First-principles data

| formula | case | functional | remark | ⁷¹Ga quadrupolar coupling constant C_Q [MHz] |
|---|---|---|---|---|
| amorphous InGaZnO4 (cooled at 270 K/ps) | Ga atom (bonded to 4 O at 1.83 to 1.86 Å), defect-free, quenched sample 3 | r2SCAN with semicore states | such values missed their lab check; a learned potential made the glass | 10.0 |